Simulation summary

m-hafnium(IV) oxide, H$_\text{i}$–N$_\text{i}$ center, total magnetic moment 0 μB for q = 0 and 1 μB for q = -1 by HSE06 (remark: one charge is never the lowest (negative U); the host also self-traps holes; such values missed their lab check) => emission linewidth at 0 K for hole capture by the -1 charge state 0.61 eV
SiCl$_3$OH adsorbed on Ru/Si-terminated CsCl-type RuSi(110) by rev-vdW-DF2 (remark: this method missed its lab check) => E$_{ads}$ (negative if bound) -0.57 eV, energy of formation from H$_2$O(g), SiH$_4$(g), HCl(g) and H$_2$(g) -3.85 eV
gas-phase dissociation Sn(O)Me → SnMe + O by PBE0-D3(BJ)//ωB97X-D3(BJ) (remark: not checked against measurements) => BDE(0 K) 3.64 eV
[Cr(NO$_3$)(H$_2$O)$_5$]2+ in water, octahedral, quartet, ligand bound by 1 O; ligand, in any protonation state: nitrate by B3LYP-D4/C-PCM with no outer waters => highest ν$_{harm}$ 3784 1/cm
a rearranged form of amorphous Si3N4 with NH2 and NH, after replacing 3.4 NH2 per nm² by F, 1.16 nm² cell by r2SCAN+rVV10 (remark: one patch of a glass that a learned potential made) => vacuum-level shift ΔE$_{vac}$ from the unmodified surface, with the slab-interior potential as reference 1.34 eV
hydroxylated α-cristobalite SiO$_2$(101) (single silanols, 4.9 OH/nm²), band of the C-H stretch of CH bonded to two C and Hf (8 modes per cell) at the reacting site after the step O-H* + Hf(MeCp)2Me(OMe) → O-Hf(MeCp)2(OMe)* + CH4, 1.6 nm² supercell by PBEsol (remark: not checked against measurements; the product may have lower forms; rough, from few k-points) => per-cell infrared absorption intensity summed over x and y in the surface plane 80 km/mol
ordered Hf$_{0.5}$Zr$_{0.5}$O$_2$ (No. 7), H$_\text{i}$–H$_\text{i}$ center, polar orthorhombic, layer-by-layer Hf/Zr ordering on (001), defect charge 0 by r2SCAN => net atomic charge from Bader analysis for one O atom 2.0 Å from the center of the defect -1.32 e, net atomic charge from Bader analysis for one O atom 2.1 Å from the center of the defect -1.33 e, net atomic charge from Bader analysis for one Zr atom 2.2 Å from the center of the defect 2.65 e, mean QTAIM charge q(O) of 3 atoms 2.3 Å from the centre of the defect -1.34 e, mean QTAIM charge q(O) of 2 atoms 2.6 Å from the centre of the defect -1.33 e, mean QTAIM charge q(Hf) of 2 atoms 2.6 Å from the centre of the defect 2.65 e
gas-phase reaction CH3C(CH3)NC(CH3)O → CH3C(CH3)NH + CH2CO by rev-vdW-DF2//PBE0-D3(BJ) (remark: not checked against measurements) => ΔH_298K of reaction 119.4 kJ mol⁻¹
Si(001)-(2×1):H surface (termination intact outside the sites involved), band of the Ge-H stretch of GeH bonded to three Si (one mode per cell) at the reacting site after the step Cl* + H* → HCl(g) (with one atom from each of two neighbouring top atoms that aren't dimerised (SiH-Cl and GeH-H); each site atom also has an outer H), 2.4 nm² supercell by PBEsol (remark: the product may have lower forms) => harmonic normal-mode frequency 2014 1/cm
reaction TaOI(g) + e⁻ → TaO⁺(g) + I(g) + 2e⁻ by CCSD(T)//ωB97X-D3(BJ) (remark: not checked against measurements; includes a large, rough spin-orbit shift; a ground state's spin is unsure) => thermodynamic threshold (T = 0 K) 10.72 eV
4H-carborundum, H$_\text{C}$, 4H polytype, H displaced from the quasi-cubic C site, q = +1 by PBEsol (remark: from a small supercell, whose images affect the defect strongly; rough, as an atom is too loosely held to be harmonic) => stretching constant k(H–Si) for the nearest Si among atoms neighboring H or its starting site 5.1 eV/Å², k$_{stretch}$(H–Si) for the 2nd nearest Si neighbouring H or its starting site 0.5 eV/Å², k$_{stretch}$(H–C) for the 2 nearest C neighbouring H or its starting site 2.3 eV/Å², radial force constant for the 3rd to 4th shortest H–Si contacts (counting Si atoms neighbouring H or its unrelaxed site) 0.7 eV/Å²
the gas-phase reaction WCl5(OH) → WCl5 + OH by a collision-limit estimate on ωB97M(2)//PBE0-D3(BJ) (remark: not checked against measurements; spin-orbit coupling is treated only roughly) => log10 of an upper bound on the high-pressure rate constant in s⁻¹ at 200 °C -13.4, log10 of an upper bound on the high-pressure rate constant in s⁻¹ at 300 °C -8.0, log10 of an upper bound on the high-pressure rate constant in s⁻¹ at 400 °C -4.3
isolated neutral Mg–Ag diatomic system, lowest-energy electronic solution found, classical scattering integral over the repulsive part of the pair potential, energy as E$_{CM}$ by scalar-relativistic LDA (remark: not checked against measurements) => elastic momentum-transfer cross section Q$_m$ at 100 eV 3.59 Å², elastic momentum-transfer cross section Q$_m$ at 300 eV 2.16 Å², elastic momentum-transfer cross section Q$_m$ at 1000 eV 1.07 Å², elastic momentum-transfer cross section Q$_m$ at 3000 eV 0.508 Å²
the reaction Al(N(CH3)2)(CH3)2* → Al(N(CH3)2)(CH3)* + CH3* on Al-terminated Al3Ta(110) by rev-vdW-DF2 (remark: this method missed its lab check; an earlier saddle may be higher; no saddle was found on the path; the top lies below the separated reactants or products) => energy barrier of the proposed pathway from the adsorbed reactant -0.04 eV, top of the proposed energy profile, with the gas-phase reactant as the zero of energy -1.99 eV
Sr-site-substituted SrTiO$_3$ in the perovskite structure (1 Ba per 4 f.u.), (110) film clamped to the lattice of SrRuO3, space group Pmm2, pseudocubic axes a ≤ b, single domain at 0 K and fixed strain by LDA (remark: the same calculation in r2SCAN+rVV10 missed its lab check; functionals disagree over twofold along one direction; functionals give different space groups; for one orientation of the dopants; the cell is polar, so this may be a frozen ferroelectric's response; omits the quantum motion that keeps real SrTiO3 non-polar) => minimum principal static relative permittivity 266, middle eigenvalue of the static dielectric tensor 409, highest principal value of the static permittivity tensor 620
SiO2 on Si(001), Si dangling bond (backed by three Si, a model of the Pb1 centre) with added S near the interface, 0.7 Å into the Si from interface 2 by r2SCAN (remark: one site in one model; the site was built around H, so may be tight; a lower structure may be missing; not checked against measurements) => E$_b$(S) at constant q = -1 (vs. free S atom, E$_b$ > 0 means bound) 3.80 eV, binding energy referenced to a single S atom in vacuum (Fermi level midway between the Si VBM and CBM, positive for exothermic binding) 3.49 eV, binding energy relative to an isolated S atom with the Fermi level at the Si conduction band minimum (positive = bound) 3.80 eV
gas-phase reaction Ru(CO)4(OH2) → Ru(CO)4 + H2O by ωB97M(2)//PBE0-D3(BJ) (remark: this method missed its lab check) => bond dissociation enthalpy at 298 K 33.4 kJ mol⁻¹
bare TiN(100) versus amorphous SiO2 with 4.1 OH per nm², initial uptake of bis(tert-butylimido)bis(dimethylamido)molybdenum after the inhibitor butylphosphonic acid (100 Pa; a full layer wherever it stays), precursor at 10 Pa by transition-state theory on optB88-vdW//r2SCAN+rVV10 (no better than guessing on published processes) (remark: r2SCAN+rVV10 missed its lab check on sticking probabilities; first steps on ideal surfaces, not a film's selectivity; one patch of a glass that a learned potential made; the slab has a lower form; this approach missed its lab check on selectivity; uptake on SiO2 is rough; uptake on TiN(100) is rough) => orders of magnitude in uptake-rate ratio, TiN(100) over SiO$_2$, at 150 °C -113.6, orders of magnitude in uptake-rate ratio, TiN(100) over SiO$_2$, at 250 °C -93.5, orders of magnitude in uptake-rate ratio, TiN(100) over SiO$_2$, at 350 °C -78.8
titanium(III) nitride (No. 225), under uniaxial tension along [111], all other stress components relaxed by r2SCAN (remark: past the first instability in r2SCAN) => volumetric strain at a tensile strain of 32.5% 22.8 %, volumetric strain at a tensile strain of 35% 25.1 %, volumetric strain at a tensile strain of 37.5% 27.3 %, volumetric strain at a tensile strain of 40% 29.5 %, volumetric strain at a tensile strain of 42.5% 31.4 %, volumetric strain at a tensile strain of 45% 33.4 %
a-Al$_2$O$_3$ (7.2 OH/nm²), reaction O-H* + Ru(tmm)(CO)3 → O-Ru(CO)3(tmm·H)* (Ru(tmm)(CO)3 = tricarbonyl(trimethylenemethane)ruthenium) at a full inhibitor layer of acetic acid (bound by AcOH + OH* → C2H3O2* + H2O; 5.4 per nm²), less one molecule per cell,, 1.11 nm² surface unit cell by r2SCAN+rVV10 (remark: one patch of a glass that a learned potential made; the reference layer relaxed to a lower form; the slab has a lower form) => H–C distance between the reacting atoms in the transition state 1.28 Å, Ru–O distance between the reacting atoms in the transition state 3.31 Å, O–H distance between the reacting atoms in the transition state 1.61 Å, Ru–C distance between the reacting atoms in the transition state 2.39 Å
H$_2$O* → OH* + H* on Ru(10$\bar{1}$1) by RPBE//rev-vdW-DF2 (remark: not checked against measurements) => energy of reaction with all species adsorbed separately -0.52 eV
InGaZnO$_4$ quenched into the amorphous state at 270 K ps⁻¹, O atom (bonded to 1 In and 2 Zn; to 2 In and 1 Zn without the defect; 2.15 Å from the defect) at an O vacancy (charge +2; the missing O was bonded to 2 In and 1 Zn; nearest metals Zn at 2.0 Å, In at 2.5 Å, In at 2.6 Å, Zn at 2.8 Å and Zn at 3.0 Å) by LAK on r2SCAN geometries (remark: such values missed their lab check; a learned potential made the glass; includes a lasting rearrangement of the glass) => ¹⁷O NMR quadrupolar coupling parameter C_Q 5.79 MHz
NiAl(110) with 4.3 Cl per nm² on its terrace, etch step *NiCl + *Cl → NiCl2(g) (the Ni is an adatom, and takes Cl from the terrace), surface unit cell of 0.92 nm² by RPBE//r2SCAN+rVV10 (remark: not checked against measurements) => ΔE$_r$ to the lowest-energy adsorbed product found -0.23 eV
displacement of H$_2$O from [Ru(C$_3$H$_4$N$_2$)(H$_2$O)$_5$]³⁺ by C$_3$H$_4$N$_2$ to form [Ru(C$_3$H$_4$N$_2$)$_2$(H$_2$O)$_4$]³⁺ in aqueous solution, ligand, in any protonation state: imidazole by LC-ωPBE-D3(BJ)/SMD//B3LYP-D4 with no outer waters (remark: the same calculation in ωB97M-V/SMD missed its lab check; the method's mean absolute error on like measurements is 8.8 log units) => decadic logarithm of the complexation constant at 25 °C 12.4
gaseous SnOF⁻, anion of: fluorooxotin by ωB97M-V//ωB97X-D3(BJ) => 2S+1 (ground state) 1
an isolated pair of neutral Na and Mg atoms, lowest electronic state found, spin-unrestricted by scalar-relativistic LDA (remark: unlike r2SCAN's) => number of unpaired electrons (n$_α$ − n$_β$) at r = 0.1 Å 1
amorphous SiO$_2$ capped with amorphous La$_2$O$_3$, Si atom (bonded to 4 O at 1.59 to 1.63 Å; 2.1 Å into the amorphous SiO2 from the interface) in a stack by HSE06 ΔSCF (remark: atoms' shifts narrowly missed their lab check; one small model of the interface; the frozen core made Si's shifts 12% too large in test molecules) => Si 2p XPS peak shift towards higher binding energy from the average position inside the amorphous SiO$_2$ -0.41 eV
SiO$_2$ on polar-face Al$_{0.25}$Ga$_{0.75}$N, O atom (bonded to 2 Si at 1.62 to 1.63 Å with an angle of 127°; 6.1 Å into the amorphous SiO2 from the interface at the N face (000-1) of Al0.25Ga0.75N) in a stack by r2SCAN ΔSCF on HSE06 geometries (remark: atoms' shifts narrowly missed their lab check; one small model of the interface) => O 1s XPS peak shift towards higher binding energy from the average position inside the amorphous SiO$_2$ -0.09 eV
the gas-phase ion-pair formation e⁻ + GaCl3(NHMe2) → GaCl2(NHMe2)⁺ + Cl⁻ + e⁻ by B2GP-PLYP-D3(BJ)//ωB97X-D3(BJ) (remark: not checked against measurements) => thermodynamic threshold (T = 0 K) 7.37 eV
gaseous OsF4, name: osmium tetrafluoride by PBE0-D3(BJ)//ωB97X-D3(BJ) (remark: a ground state's spin is unsure) => E$_{el}$(S = 1) − E$_{el}$(S = 2) 0.14 eV
gas-phase dissociative electron attachment e⁻ + n-C3F7OCH3 → CH3OCF2CFCF3 + F⁻, parent molecule: heptafluoropropyl methyl ether by ωB97M-V//ωB97X-D3(BJ) (remark: not checked against measurements) => thermodynamic threshold (T = 0 K) 1.67 eV
Ca-doped tetragonal (P42/nmc) HfO$_2$ with Ca on 3.12% of cation sites and compensating vacancies on 1.56% of O sites, in-plane lattice fixed to the polar phase's (111) plane at +1% biaxial strain, most stable orientation of this phase, one Hf$_{31}$CaO$_{63}$ special quasirandom structure by LDA (remark: the same calculation in r2SCAN+rVV10 missed its lab check; the tetragonal cell is distorted, and is tetragonal only on average) => total energy relative to the ferroelectric orthorhombic (Pca2_1) film 37.0 meV per formula unit